Computed values

When gaseous IrF2(NH2) (name: amidodifluoroiridium) is calculated with G0W0@ωB97X-D3(BJ)//ωB97X-D3(BJ) (remark: not checked against measurements), the binding energy of occupied level 1 (counted from the highest, with levels of like energy grouped) is 9.0 eV, the binding energy of occupied level 2 (counted from the highest, with levels of like energy grouped) is 9.1 eV, the binding energy of occupied level 3 (counted from the highest, with levels of like energy grouped) is 9.8 eV, the binding energy of occupied level 4 (counted from the highest, with levels of like energy grouped) is 12.5 eV, the binding energy of occupied level 5 (counted from the highest, with levels of like energy grouped) is 14.6 eV and the binding energy of occupied level 6 (counted from the highest, with levels of like energy grouped) is 14.8 eV.

We ran G0W0@ωB97X-D3(BJ)//ωB97X-D3(BJ) on gaseous AlCl3(SMe2) (name: trichloro(dimethyl sulfide)aluminium) and found that its binding energy of occupied level 1 (counted from the highest, with levels of like energy grouped) is 11.0 eV.

We ran G0W0@ωB97X-D3(BJ)//ωB97X-D3(BJ) on gaseous MoFCl (name: chlorofluoromolybdenum) (remark: not checked against measurements) and found that its binding energy of occupied level 1 (counted from the highest, with levels of like energy grouped) is 8.9 eV, its binding energy of occupied level 2 (counted from the highest, with levels of like energy grouped) is 9.1 eV, its binding energy of occupied level 3 (counted from the highest, with levels of like energy grouped) is 10.0 eV, its binding energy of occupied level 4 (counted from the highest, with levels of like energy grouped) is 11.8 eV, its binding energy of occupied level 5 (counted from the highest, with levels of like energy grouped) is 12.1 eV and its binding energy of occupied level 6 (counted from the highest, with levels of like energy grouped) is 12.5 eV.

When gaseous Si(NEt2)(OMe)2 (name: (diethylamido)dimethoxosilicon) is calculated with G0W0@ωB97X-D3(BJ)//ωB97X-D3(BJ) (remark: not checked against measurements), the binding energy of occupied level 1 (counted from the highest, with levels of like energy grouped) is 7.4 eV, the binding energy of occupied level 2 (counted from the highest, with levels of like energy grouped) is 8.6 eV, the binding energy of occupied level 3 (counted from the highest, with levels of like energy grouped) is 9.2 eV, the binding energy of occupied level 4 (counted from the highest, with levels of like energy grouped) is 10.7 eV, the binding energy of occupied level 5 (counted from the highest, with levels of like energy grouped) is 11.1 eV and the binding energy of occupied level 6 (counted from the highest, with levels of like energy grouped) is 11.5 eV.

We ran G0W0@ωB97X-D3(BJ)//ωB97X-D3(BJ) on gaseous WCl5(NMe3) (name: pentachloro(trimethylamine)tungsten) (remark: not checked against measurements) and found that its binding energy of occupied level 1 (counted from the highest, with levels of like energy grouped) is 8.2 eV, its binding energy of occupied level 2 (counted from the highest, with levels of like energy grouped) is 10.5 eV, its binding energy of occupied level 3 (counted from the highest, with levels of like energy grouped) is 10.9 eV, its binding energy of occupied level 4 (counted from the highest, with levels of like energy grouped) is 11.1 eV, its binding energy of occupied level 5 (counted from the highest, with levels of like energy grouped) is 11.2 eV and its binding energy of occupied level 6 (counted from the highest, with levels of like energy grouped) is 11.2 eV.

We ran G0W0@ωB97X-D3(BJ)//ωB97X-D3(BJ) on gaseous AlH2(OH) (name: dihydrido(hydroxo)aluminium) and found that its binding energy of occupied level 1 (counted from the highest, with levels of like energy grouped) is 11.4 eV.

When gaseous Ru(EtCp)2 (name: bis(ethylcyclopentadienyl)ruthenium) is calculated with G0W0@ωB97X-D3(BJ)//ωB97X-D3(BJ) (remark: not checked against measurements), the binding energy of occupied level 1 (counted from the highest, with levels of like energy grouped) is 7.2 eV, the binding energy of occupied level 2 (counted from the highest, with levels of like energy grouped) is 8.1 eV, the binding energy of occupied level 3 (counted from the highest, with levels of like energy grouped) is 8.5 eV, the binding energy of occupied level 4 (counted from the highest, with levels of like energy grouped) is 9.7 eV, the binding energy of occupied level 5 (counted from the highest, with levels of like energy grouped) is 9.9 eV and the binding energy of occupied level 6 (counted from the highest, with levels of like energy grouped) is 11.9 eV.

When gaseous RhF(CO)2 (name: dicarbonylfluororhodium) is calculated with G0W0@ωB97X-D3(BJ)//ωB97X-D3(BJ) (remark: not checked against measurements), the binding energy of occupied level 1 (counted from the highest, with levels of like energy grouped) is 9.5 eV, the binding energy of occupied level 2 (counted from the highest, with levels of like energy grouped) is 10.1 eV, the binding energy of occupied level 3 (counted from the highest, with levels of like energy grouped) is 10.9 eV, the binding energy of occupied level 4 (counted from the highest, with levels of like energy grouped) is 13.2 eV, the binding energy of occupied level 5 (counted from the highest, with levels of like energy grouped) is 13.8 eV and the binding energy of occupied level 6 (counted from the highest, with levels of like energy grouped) is 16.7 eV.

We ran G0W0@ωB97X-D3(BJ)//ωB97X-D3(BJ) on gaseous SnF2I (name: difluoroiodotin) (remark: not checked against measurements) and found that its binding energy of occupied level 1 (counted from the highest, with levels of like energy grouped) is 10.0 eV, its binding energy of occupied level 2 (counted from the highest, with levels of like energy grouped) is 10.8 eV, its binding energy of occupied level 3 (counted from the highest, with levels of like energy grouped) is 11.0 eV, its binding energy of occupied level 4 (counted from the highest, with levels of like energy grouped) is 12.6 eV, its binding energy of occupied level 5 (counted from the highest, with levels of like energy grouped) is 13.4 eV and its binding energy of occupied level 6 (counted from the highest, with levels of like energy grouped) is 14.2 eV.

When gaseous AlCpCl (name: chloro(cyclopentadienyl)aluminium) is calculated with G0W0@ωB97X-D3(BJ)//ωB97X-D3(BJ) (remark: not checked against measurements), the binding energy of occupied level 1 (counted from the highest, with levels of like energy grouped) is 7.3 eV, the binding energy of occupied level 2 (counted from the highest, with levels of like energy grouped) is 9.5 eV, the binding energy of occupied level 3 (counted from the highest, with levels of like energy grouped) is 9.8 eV, the binding energy of occupied level 4 (counted from the highest, with levels of like energy grouped) is 11.4 eV, the binding energy of occupied level 5 (counted from the highest, with levels of like energy grouped) is 12.6 eV and the binding energy of occupied level 6 (counted from the highest, with levels of like energy grouped) is 13.0 eV.

When gaseous SnMe3(OCH2CF3) (name: trimethyl(2,2,2-trifluoroethoxo)tin) is calculated with G0W0@ωB97X-D3(BJ)//ωB97X-D3(BJ), the binding energy of occupied level 1 (counted from the highest, with levels of like energy grouped) is 10.0 eV.

We ran G0W0@ωB97X-D3(BJ)//ωB97X-D3(BJ) on gaseous RuCl3 (name: ruthenium trichloride) (remark: not checked against measurements) and found that its binding energy of occupied level 1 (counted from the highest, with levels of like energy grouped) is 9.8 eV, its binding energy of occupied level 2 (counted from the highest, with levels of like energy grouped) is 10.3 eV, its binding energy of occupied level 3 (counted from the highest, with levels of like energy grouped) is 10.8 eV, its binding energy of occupied level 4 (counted from the highest, with levels of like energy grouped) is 10.9 eV, its binding energy of occupied level 5 (counted from the highest, with levels of like energy grouped) is 11.2 eV and its binding energy of occupied level 6 (counted from the highest, with levels of like energy grouped) is 11.5 eV.

When gaseous Ir(O2CH) (name: (formato)iridium) is calculated with G0W0@ωB97X-D3(BJ)//ωB97X-D3(BJ) (remark: not checked against measurements; a ground state's spin is unsure), the binding energy of occupied level 1 (counted from the highest, with levels of like energy grouped) is 8.2 eV, the binding energy of occupied level 2 (counted from the highest, with levels of like energy grouped) is 8.4 eV, the binding energy of occupied level 3 (counted from the highest, with levels of like energy grouped) is 8.7 eV, the binding energy of occupied level 4 (counted from the highest, with levels of like energy grouped) is 8.9 eV, the binding energy of occupied level 5 (counted from the highest, with levels of like energy grouped) is 9.2 eV and the binding energy of occupied level 6 (counted from the highest, with levels of like energy grouped) is 9.8 eV.

When gaseous Si(CH2SiMe3)(OMe)3 (name: trimethoxy(trimethylsilylmethyl)silane) is calculated with G0W0@ωB97X-D3(BJ)//ωB97X-D3(BJ), the binding energy of occupied level 1 (counted from the highest, with levels of like energy grouped) is 10.2 eV, the binding energy of occupied level 2 (counted from the highest, with levels of like energy grouped) is 10.6 eV, the binding energy of occupied level 3 (counted from the highest, with levels of like energy grouped) is 10.7 eV, the binding energy of occupied level 4 (counted from the highest, with levels of like energy grouped) is 10.8 eV, the binding energy of occupied level 5 (counted from the highest, with levels of like energy grouped) is 10.8 eV and the binding energy of occupied level 6 (counted from the highest, with levels of like energy grouped) is 11.1 eV.

We ran G0W0@ωB97X-D3(BJ)//ωB97X-D3(BJ) on gaseous nPrSH (name: 1-propanethiol) and found that its binding energy of occupied level 1 (counted from the highest, with levels of like energy grouped) is 9.3 eV, its binding energy of occupied level 2 (counted from the highest, with levels of like energy grouped) is 11.6 eV, its binding energy of occupied level 3 (counted from the highest, with levels of like energy grouped) is 12.5 eV, its binding energy of occupied level 4 (counted from the highest, with levels of like energy grouped) is 12.8 eV, its binding energy of occupied level 5 (counted from the highest, with levels of like energy grouped) is 13.2 eV and its binding energy of occupied level 6 (counted from the highest, with levels of like energy grouped) is 13.6 eV.

We ran G0W0@ωB97X-D3(BJ)//ωB97X-D3(BJ) on gaseous VEt4 (name: tetraethylvanadium) (remark: not checked against measurements) and found that its binding energy of occupied level 1 (counted from the highest, with levels of like energy grouped) is 7.4 eV, its binding energy of occupied level 2 (counted from the highest, with levels of like energy grouped) is 8.8 eV, its binding energy of occupied level 3 (counted from the highest, with levels of like energy grouped) is 9.0 eV, its binding energy of occupied level 4 (counted from the highest, with levels of like energy grouped) is 9.2 eV, its binding energy of occupied level 5 (counted from the highest, with levels of like energy grouped) is 9.5 eV and its binding energy of occupied level 6 (counted from the highest, with levels of like energy grouped) is 12.4 eV.

When gaseous Co(SiCl3)(CO)2 (name: dicarbonyl(trichlorosilyl)cobalt) is calculated with G0W0@ωB97X-D3(BJ)//ωB97X-D3(BJ) (remark: not checked against measurements; a ground state's spin is unsure), the binding energy of occupied level 1 (counted from the highest, with levels of like energy grouped) is 8.4 eV, the binding energy of occupied level 2 (counted from the highest, with levels of like energy grouped) is 8.9 eV, the binding energy of occupied level 3 (counted from the highest, with levels of like energy grouped) is 9.0 eV, the binding energy of occupied level 4 (counted from the highest, with levels of like energy grouped) is 9.3 eV, the binding energy of occupied level 5 (counted from the highest, with levels of like energy grouped) is 10.5 eV and the binding energy of occupied level 6 (counted from the highest, with levels of like energy grouped) is 10.7 eV.

When gaseous HfCl(NMe2) (name: chloro(dimethylamido)hafnium) is calculated with G0W0@ωB97X-D3(BJ)//ωB97X-D3(BJ) (remark: not checked against measurements; the spin-orbit correction may lower a closed shell slightly too much), the binding energy of occupied level 1 (counted from the highest, with levels of like energy grouped) is 6.7 eV, the binding energy of occupied level 2 (counted from the highest, with levels of like energy grouped) is 9.3 eV, the binding energy of occupied level 3 (counted from the highest, with levels of like energy grouped) is 11.4 eV, the binding energy of occupied level 4 (counted from the highest, with levels of like energy grouped) is 11.7 eV, the binding energy of occupied level 5 (counted from the highest, with levels of like energy grouped) is 12.1 eV and the binding energy of occupied level 6 (counted from the highest, with levels of like energy grouped) is 12.7 eV.

When gaseous CF3CH=CF2 (name: 1,1,3,3,3-pentafluoropropene) is calculated with G0W0@ωB97X-D3(BJ)//ωB97X-D3(BJ), the binding energy of occupied level 1 (counted from the highest, with levels of like energy grouped) is 11.3 eV, the binding energy of occupied level 2 (counted from the highest, with levels of like energy grouped) is 14.7 eV, the binding energy of occupied level 3 (counted from the highest, with levels of like energy grouped) is 15.4 eV, the binding energy of occupied level 4 (counted from the highest, with levels of like energy grouped) is 15.9 eV, the binding energy of occupied level 5 (counted from the highest, with levels of like energy grouped) is 16.2 eV and the binding energy of occupied level 6 (counted from the highest, with levels of like energy grouped) is 16.9 eV.

When gaseous Al(C5Me5)Me2 (name: dimethyl(pentamethylcyclopentadienyl)aluminium) is calculated with G0W0@ωB97X-D3(BJ)//ωB97X-D3(BJ), the binding energy of occupied level 1 (counted from the highest, with levels of like energy grouped) is 7.5 eV.

We ran G0W0@ωB97X-D3(BJ)//ωB97X-D3(BJ) on gaseous SnH2(C2H4) (name: (ethylene)dihydridotin) and found that its binding energy of occupied level 1 (counted from the highest, with levels of like energy grouped) is 8.1 eV.

We ran G0W0@ωB97X-D3(BJ)//ωB97X-D3(BJ) on gaseous SiF4(NHMe2) (name: (dimethylamine)tetrafluorosilicon) and found that its binding energy of occupied level 1 (counted from the highest, with levels of like energy grouped) is 12.1 eV, its binding energy of occupied level 2 (counted from the highest, with levels of like energy grouped) is 14.1 eV, its binding energy of occupied level 3 (counted from the highest, with levels of like energy grouped) is 14.4 eV, its binding energy of occupied level 4 (counted from the highest, with levels of like energy grouped) is 14.8 eV, its binding energy of occupied level 5 (counted from the highest, with levels of like energy grouped) is 15.1 eV and its binding energy of occupied level 6 (counted from the highest, with levels of like energy grouped) is 15.2 eV.

When gaseous SiMe(SH) (name: methyl(sulfanyl)silicon) is calculated with G0W0@ωB97X-D3(BJ)//ωB97X-D3(BJ), the binding energy of occupied level 1 (counted from the highest, with levels of like energy grouped) is 8.8 eV, the binding energy of occupied level 2 (counted from the highest, with levels of like energy grouped) is 10.4 eV, the binding energy of occupied level 3 (counted from the highest, with levels of like energy grouped) is 11.5 eV, the binding energy of occupied level 4 (counted from the highest, with levels of like energy grouped) is 13.4 eV, the binding energy of occupied level 5 (counted from the highest, with levels of like energy grouped) is 14.4 eV and the binding energy of occupied level 6 (counted from the highest, with levels of like energy grouped) is 14.7 eV.

When gaseous MoSCl3 (name: trichlorosulfidomolybdenum) is calculated with G0W0@ωB97X-D3(BJ)//ωB97X-D3(BJ) (remark: not checked against measurements), the binding energy of occupied level 1 (counted from the highest, with levels of like energy grouped) is 8.6 eV, the binding energy of occupied level 2 (counted from the highest, with levels of like energy grouped) is 10.9 eV, the binding energy of occupied level 3 (counted from the highest, with levels of like energy grouped) is 11.0 eV, the binding energy of occupied level 4 (counted from the highest, with levels of like energy grouped) is 11.6 eV, the binding energy of occupied level 5 (counted from the highest, with levels of like energy grouped) is 12.0 eV and the binding energy of occupied level 6 (counted from the highest, with levels of like energy grouped) is 12.1 eV.